Q: What does HSE06 give for AgNaIn2Te4 (I-4)?
A: The theoretical electronic band gap is 1.43 eV.

Task: estimate the HSE06 result for tetragonal Pb₂Mg₂SSe₃ (P4mm, no. 99) ((110) biaxial strain, ε = +1.5%).
Answer: theoretical electronic band gap 1.43 eV

Q: What does HSE06 give for monoclinic SrCa₃Ge₄O₁₂ (Pm, no. 6)?
A: The theoretical electronic band gap is 3.50 eV.

Task: estimate the HSE06 result for PbMgSeTe (P2/m).
Answer: theoretical electronic band gap 0.69 eV

Task: estimate the MS-PBEl result for monoclinic Ca₂Ag₂MnNi₇ (Pm, no. 6).
Answer: theoretical electronic band gap 0.00 eV

Task: estimate the HSE06+D3(BJ) result for orthorhombic fluorotribromomethane (Pnma, no. 62).
Answer: theoretical electronic band gap 4.67 eV

Q: What does PBEsol give for α-cristobalite silicon dioxide?
A: The theoretical electronic band gap is 5.55 eV.
Experimentally, SiO2 (quartz, P3121) has a band gap of 9.0 eV (approximate).

Task: estimate the r2SCAN result for hexagonal YPd₂Al (P6₃/mmc, no. 194).
Answer: theoretical electronic band gap 0.00 eV

Q: What does HSE12s give for tetragonal Zn₂InSb₂ (I4/mmm, no. 139)?
A: The theoretical electronic band gap is 0.00 eV.

Task: estimate the HSE06 result for tetragonal KAgC₂ (P4₂/mmc, no. 131) (remark: doubtful: two programs disagree under PBEsol).
Answer: theoretical electronic band gap 3.65 eV

Q: What does HSEsol give for trigonal Nb₃CrAl₂C₂ (P3m1, no. 156)?
A: The theoretical electronic band gap is 0.00 eV.

Task: estimate the HSE06+D3(BJ) result for C16H16N2Se4 (P-1).
Answer: theoretical electronic band gap 2.10 eV

Task: estimate the mBJ result for orthorhombic hafnium orthosilicate (Pmmm, no. 47).
Answer: theoretical electronic band gap 3.61 eV
Experimentally, HfSiO4 (amorphous) has a band gap of 6.0 eV.

Task: estimate the PBEsol result for Ba2Y2O5 (P21/c) (on the lattice of Ba2Bi2O5) (remark: doubtful: a control may not isolate what it is meant to, or may not be quite as described).
Answer: theoretical electronic band gap 3.19 eV

Task: estimate the AM05 result for rhombohedral LaTlSeTe (R3m, no. 160).
Answer: theoretical electronic band gap 1.30 eV

Task: estimate the LDA result for trigonal In₃GaPAs₃ (P3m1, no. 156) ((0001) biaxial strain, ε = +1.5%).
Answer: theoretical electronic band gap 0.00 eV